Computed values

Co₂CaB₂O in I4/mmm by PBEsol -> a 3.460 Å, length of lattice vector c 10.14 Å, mass per unit volume 5.351 g/cc, mean distance to the closest neighbouring atom 1.841 Å, average nearest-neighbor distance around O (CN = 2) 1.534 Å
InY₅N₆ in P2/m, biaxially strained by +0.8% in the (010) plane by r2SCAN -> atomic volume 15 Å3/atom
La2PdPt in Amm2 by PET-OMAD-S (machine-learned potential) (remark: doubtful: it relaxed to a cell whose proportions differ from the given one's by over 8%; without LO-TO splitting) -> highest-frequency Γ mode without LO–TO splitting 118 cm⁻¹
MgCN₂ in P6₃/mmc, sheared by +4.5% between the [11̄00] and [0001] axes by HSE06 -> calculated minimum direct band gap 5.454 eV